We ran r2SCAN on r2SCAN+rVV10 geometries on an N atom (in C12H31AlN3; bonded to 2 C and Al; accepting an H bond from O) of reacted Al(NEt2)3 (turned into C12H31AlN3 (with H from the slab, on O)) on α-cristobalite SiO2(101) with 4.9 single silanols per nm² (coverage 0.61 per nm²) (remark: other products may be lower) and found that its Bader charge of N (ground state) is -1.45 e, its Bader charge of N (with the core hole, counting its charge) is -1.28 e and its adsorbate's gain of Bader electrons with the core hole (which overstates the charge transfer) is 0.13. When an N atom (bonded to 2 C and Si, and to Al of the surface; one of 2 alike) of intact adsorbed SiH(NMe2)3 on AlN(10-10) (clean surface) (adsorbed at an areal density of 1.08/nm²) is calculated with r2SCAN on r2SCAN+rVV10 geometries (remark: at best metastable, as a reacted form is lower), the Bader charge of N (ground state) is -1.59 e, the Bader charge of N (with the core hole, counting its charge) is -1.37 e and the adsorbate's gain of Bader electrons with the core hole (which overstates the charge transfer) is 0.15. When an N atom (bonded to 2 C and Zr, and to Al of the surface; one of 3 alike) of intact adsorbed Zr(NEtMe)4 on bare α-Al2O3 (0001) substrate (adsorbed at an areal density of 0.73/nm²) is calculated with r2SCAN on r2SCAN+rVV10 geometries, the Bader charge of N (ground state) is -1.42 e, the Bader charge of N (with the core hole, counting its charge) is -1.28 e, the adsorbate's gain of Bader electrons with the core hole (which overstates the charge transfer) is 0.16 and the range of the initial-state N 1s shifts over the like atoms (highest less lowest) is 0.07 eV. When a Ti substitutional on Si in beta-trisilicon tetranitride (charge 0, atom: N with 3 Si at 1.75 Å, 3.0 Å from the defect) is calculated with DFT-r2SCAN, the Bader charge of N (ground state) is -2.31 e and the change in the Bader charge of N (from the perfect crystal) is 0.00 e. We ran r2SCAN on r2SCAN+rVV10 geometries on a surface N atom (bonded to H and 3 Ta; level with the surface's top heavy atom; one of 12 alike) of θ-TaN(0001), with a full layer of NH in the places of the next N (remark: an idealized termination) and found that its Bader charge of N (ground state) is -1.45 e and its Bader charge of N (with the core hole, counting its charge) is -1.30 e. We ran DFT-r2SCAN on migration of the N interstitial in palladium (Pd) (Fm-3m) (rate-limiting transition state for 3D diffusion, N adjacent to 3 Pd) (remark: run without spin, though r2SCAN would give the crystal moments) and found that its Bader charge of N is -0.66 e and its Bader volume of N is 7.7 Å³. We ran r2SCAN on r2SCAN+rVV10 geometries on an N atom (in C4H12N2Si; bonded to 2 C and Si) of reacted SiH2(NMe2)2 (split into C4H12N2Si (on Rh) and 2 × H (on Rh)) on bare Rh(111) (coverage 1.01 per nm²) (remark: other products may be lower) and found that its Bader charge of N (ground state) is -1.55 e, its Bader charge of N (with the core hole, counting its charge) is -1.33 e and its adsorbate's gain of Bader electrons with the core hole (which overstates the charge transfer) is 0.76. When a surface N atom (bonded to H and Ga, and to Hf of the adsorbate; accepting an H bond from N, donating an H bond to N; level with the adsorbate-free surface's top heavy atom) beside the adsorbed product of the step N-H* + HfCl4 → N-HfCl3* + HCl on (NH2 + H)/GaN(10-10) (one Ga-NH2 bond per top Ga, one N-H bond per top N) (adsorbed at an areal density of 1.01/nm²) is calculated with r2SCAN on r2SCAN+rVV10 geometries (remark: the product may have lower forms), the Bader charge of N (ground state) is -1.53 e and the Bader charge of N (with the core hole, counting its charge) is -1.32 e. We ran r2SCAN on r2SCAN+rVV10 geometries on an N atom (bonded to 2 C, and to Ru of the surface) of intact adsorbed 1,2,4-triazole on pristine Ru(0001) (adsorbed at an areal density of 0.99/nm²) and found that its Bader charge of N (ground state) is -1.16 e, its Bader charge of N (with the core hole, counting its charge) is -1.16 e and its adsorbate's gain of Bader electrons with the core hole (which overstates the charge transfer) is 0.83. When an N atom (in C6H18HfN3; bonded to 2 C and Hf; one of 2 alike) of reacted Hf(NMe2)4 (split into C6H18HfN3 (on Mo and O) and C2H6N (on Mo)) on Mo(110) with half a monolayer of O adsorbed at three-fold hollows in a (2×1) pattern (adsorbed at an areal density of 0.89/nm²) is calculated with r2SCAN on r2SCAN+rVV10 geometries (remark: other products may be lower; the hole is probably overscreened in this small cell), the Bader charge of N (with the core hole, counting its charge) is -1.19 e and the adsorbate's gain of Bader electrons with the core hole (which overstates the charge transfer) is 0.50. We ran r2SCAN on r2SCAN+rVV10 geometries on an N atom (bonded to 2 C and Hf, and to Ru of the surface; one of 2 alike) of intact adsorbed HfCp(NMe2)3 on RuAl(110) (clean surface) (adsorbed at an areal density of 1.00/nm²) (remark: partly dissociated, with a bond stretched by over 18%; at best metastable, as a reacted form is lower) and found that its Bader charge of N (ground state) is -1.22 e, its Bader charge of N (with the core hole, counting its charge) is -1.19 e and its adsorbate's gain of Bader electrons with the core hole (which overstates the charge transfer) is 0.66. When an N atom (in C2H6N; bonded to 2 C, and to Si of the surface) of reacted SiMe2(NMe2)2 (split into C4H12NSi (on Ge and Si) and C2H6N (on Si)) on bare Si0.5Ge0.5(100), with buckled dimers (p(2×2)) (coverage 0.82 per nm²) is calculated with r2SCAN on r2SCAN+rVV10 geometries (remark: one random arrangement of the alloy; other products may be lower), the Bader charge of N (ground state) is -1.54 e, the Bader charge of N (with the core hole, counting its charge) is -1.35 e and the adsorbate's gain of Bader electrons with the core hole (which overstates the charge transfer) is 0.19. We ran r2SCAN on r2SCAN+rVV10 geometries on an N atom (bonded to 2 C and Si, and to Al of the surface) of intact adsorbed SiH3(NMe2) on NiAl(110) (clean surface) (adsorbed at an areal density of 1.08/nm²) and found that its Bader charge of N (ground state) is -1.62 e, its Bader charge of N (with the core hole, counting its charge) is -1.38 e and its adsorbate's gain of Bader electrons with the core hole (which overstates the charge transfer) is 0.59. When N on a lattice site neighboring P on a lattice site in germanium (Ge) (at the measured lattice, charge 0, atom: N with 3 Ge at 1.94 Å, part of the defect) is calculated with DFT-r2SCAN, the Bader charge of N (ground state) is -1.38 e. When an N atom (in C12H30HfN3; bonded to 2 C and Hf) of the adsorbed product of the step O-H* + Hf(NEt2)4 → O-Hf(NEt2)3* + HNEt2 on surface-hydroxylated m-HfO2(-111) (2.3 OH_t and 2.3 OH_br per nm²) (adsorbed at an areal density of 0.76/nm²) is calculated with r2SCAN on r2SCAN+rVV10 geometries (remark: the product may have lower forms), the Bader charge of N (ground state) is -1.29 e, the Bader charge of N (with the core hole, counting its charge) is -1.20 e and the adsorbate's gain of Bader electrons with the core hole (which overstates the charge transfer) is 0.19. When an N atom (bonded to 2 C and Si) of intact adsorbed SiH(NMe2)3 on clean CoSi2(111) surface with Si–Co–Si trilayer termination (adsorbed at an areal density of 0.91/nm²) is calculated with r2SCAN on r2SCAN+rVV10 geometries (remark: at best metastable, as a reacted form is lower; the hole is probably overscreened in this small cell; a charge-transfer final state, so the main line may lie higher), the Bader charge of N (with the core hole, counting its charge) is -1.33 e and the adsorbate's gain of Bader electrons with the core hole (which overstates the charge transfer) is 0.51. We ran r2SCAN on r2SCAN+rVV10 geometries on an N atom (bonded to N, and to Ir of the surface) of intact adsorbed N2 on (2×2) phase of fcc-site O on Ir(111) at 1/4 ML coverage (adsorbed at an areal density of 0.98/nm²) and found that its Bader charge of N (ground state) is -0.50 e, its Bader charge of N (with the core hole, counting its charge) is -0.77 e and its adsorbate's gain of Bader electrons with the core hole (which overstates the charge transfer) is 0.91. We ran r2SCAN on r2SCAN+rVV10 geometries on an N atom (bonded to H and 2 C, and to Ti of the surface) of intact adsorbed HNMe2 on TiN(100) (clean surface) (adsorbed at an areal density of 0.86/nm²) (remark: the hole is probably overscreened in this small cell) and found that its Bader charge of N (with the core hole, counting its charge) is -1.28 e and its adsorbate's gain of Bader electrons with the core hole (which overstates the charge transfer) is 0.59. When an N atom (bonded to 2 C; accepting an H bond from N) of gaseous N,N'-dimethyl-2,4-pentanediimine (enamine) (Hnacnac) (isolated molecule) is calculated with r2SCAN on r2SCAN+rVV10 geometries, the Bader charge of N (ground state) is -1.27 e and the Bader charge of N (with the core hole, counting its charge) is -1.20 e. When an N atom (in C5H15N2Si; bonded to 2 C and Si, and to W of the surface) of reacted SiMe2(NMe2)2 (split into C5H15N2Si (on W) and CH3 (on W)) on bare W(110) (coverage 0.88 per nm²) is calculated with r2SCAN on r2SCAN+rVV10 geometries (remark: other products may be lower), the Bader charge of N (ground state) is -1.46 e, the Bader charge of N (with the core hole, counting its charge) is -1.32 e and the adsorbate's gain of Bader electrons with the core hole (which overstates the charge transfer) is 0.59. When an N atom (bonded to 2 C and Si) of intact adsorbed SiMe2(NMe2)2 on bare C54-TiSi2(001) (coverage 0.64 per nm²) is calculated with r2SCAN on r2SCAN+rVV10 geometries (remark: the thin slab distorts; the surface is metastable, as it has a lower form; the hole is probably overscreened in this small cell), the Bader charge of N (with the core hole, counting its charge) is -1.34 e and the adsorbate's gain of Bader electrons with the core hole (which overstates the charge transfer) is 0.31. We ran DFT-r2SCAN on a Ga substitutional on In neighboring a N substitutional on O in bixbyite diindium trioxide (charge -1, on the In site with 6 O at 2.18 Å, atom: N with 1 Ga at 1.98 Å and 3 In at 2.11 to 2.17 Å, part of the defect) and found that its Bader charge of N (ground state) is -1.51 e. When an N atom (bonded to 2 C and Zr, and to Zn of the surface) of intact adsorbed Zr(NMe2)4 on bare, unpassivated amorphous InGaZnO4 (adsorbed at an areal density of 0.86/nm²) is calculated with r2SCAN on r2SCAN+rVV10 geometries (remark: one small patch, and a learned potential made the glass; partly dissociated, with a bond stretched by over 18%), the Bader charge of N (ground state) is -1.28 e, the Bader charge of N (with the core hole, counting its charge) is -1.21 e and the adsorbate's gain of Bader electrons with the core hole (which overstates the charge transfer) is 0.28. When an N atom (in F2N; bonded to 2 F, and to Si of the surface) of reacted NF3 (split into F2N (on Si) and F (on Si)) on Si(111) with a full monolayer of H, one bound to each top Si atom (adsorbed at an areal density of 0.87/nm²) is calculated with r2SCAN on r2SCAN+rVV10 geometries (remark: other products may be lower), the Bader charge of N (ground state) is -0.11 e. When N on As's site at the intrinsic stacking fault on (111) in GaAs (F-43m) (charge 0) is calculated with r2SCAN (VASP), the Bader charge of N (on the site nearest the fault plane) is -1.4 e, the shortest N-Ga distance (on the site nearest the fault plane) is 2.073 Å, the displacement of N off its site (on the site nearest the fault plane) is 0.01 Å, the Bader charge of N (far from the fault) is -1.4 e, the shortest N-Ga distance (far from the fault) is 2.075 Å and the displacement of N off its site (far from the fault) is 0.00 Å. When the V_Si–N complex in trinickel silicide (Ni3Si) (Pm-3m) (N adjacent to 1 Si and 4 Ni) is calculated with DFT-r2SCAN, the Bader charge of N is -1.42 e and the Bader volume of N is 9.2 Å³. We ran r2SCAN on r2SCAN+rVV10 geometries on an N atom (bonded to H and 2 C, and to Si of the surface) of intact adsorbed HNMe2 on bare NiSi (010) substrate (Pnma axes, b < a, c) (adsorbed at an areal density of 0.89/nm²) (remark: the thin slab distorts; the surface is metastable, as it has a lower form) and found that its Bader charge of N (ground state) is -1.37 e, its Bader charge of N (with the core hole, counting its charge) is -1.32 e and its adsorbate's gain of Bader electrons with the core hole (which overstates the charge transfer) is 0.38.